First-principles data

[r2SCAN on r2SCAN+rVV10 geometries] a free-standing (010) film of 6 cation layers cut from polar orthorhombic (Pca21) Hf0.5Zr0.5O2, polar axis c, Hf and Zr in alternate planes, with 2 HF taken up on each face per 27 Å² cell (remark: not checked against measurements; sensitive to the arrangement of H): absolute vacuum-level difference between the two surfaces = 0.00 eV
[r2SCAN+rVV10] m-ZrO₂ (111) slab in vacuum (P21/c, 5 cation layers), with 3 H2O taken up on each face per 49 Å² cell (remark: not checked against measurements; sensitive to the arrangement of H): absolute vacuum-level difference between the two surfaces = 0.00 eV, ΔIP vs. bare film (bulk VBM reference, mean of both surfaces) = -0.46 eV
[PBEsol on r2SCAN+rVV10 geometries] a free-standing (01-12) film of 8 cation layers cut from α (corundum, R-3c) Al2O3, indexed on a 4.8 × 4.8 × 13.0 Å cell, with 1 NH3 taken up on each face per 24 Å² cell (remark: not checked against measurements; sensitive to the arrangement of H): absolute vacuum-level difference between the two surfaces = 0.01 eV
[HSE06 on r2SCAN+rVV10 geometries] isolated slab with 6 metal-atom layers built from bulk antipolar Pbca HfO₂ in the (100) orientation, indexed on a 10.0 × 5.2 × 5.0 Å cell, with 2 NH3 taken up on each face per 26 Å² cell (remark: not checked against measurements; sensitive to the arrangement of H): absolute vacuum-level difference between the two surfaces = 0.00 eV, ΔIP vs. bare film (bulk VBM reference, mean of both surfaces) = -2.63 eV
[LDA on r2SCAN+rVV10 geometries] isolated slab of 6 cation layers cut parallel to the (100) plane of β-Ga₂O₃ (space group C2/m), indexed on a 12.2 × 3.0 × 5.8 Å cell, 2×1 cell, with 2 HCl taken up on each face per 35 Å² cell (remark: not checked against measurements; sensitive to the arrangement of H): absolute vacuum-level difference between the two surfaces = 0.00 eV
[LDA on r2SCAN+rVV10 geometries] freestanding anatase (I41/amd) TiO₂ (001) slab with 6 cation layers, 2×2 cell, with 3 NH3 taken up on each face per 57 Å² cell (remark: not checked against measurements; sensitive to the arrangement of H): absolute vacuum-level difference between the two surfaces = 0.52 eV
[r2SCAN+rVV10] freestanding ZnO thin film with (101̄0) orientation and 6 cation layers derived from the wurtzite structure (P63mc), 2×1 cell, with 2 NH3 taken up on each face per 34 Å² cell (remark: not checked against measurements; sensitive to the arrangement of H): absolute vacuum-level difference between the two surfaces = 0.01 eV, ΔIP vs. bare film (bulk VBM reference, mean of both surfaces) = -1.73 eV
[r2SCAN+rVV10] free-standing rs-MgO(110) (bulk space group Fm-3m, thickness of 10 cation layers), 2×2 cell, with 1 NH3 taken up on each face per 50 Å² cell (remark: not checked against measurements; sensitive to the arrangement of H): absolute vacuum-level difference between the two surfaces = 0.00 eV, ΔIP vs. bare film (bulk VBM reference, mean of both surfaces) = -0.05 eV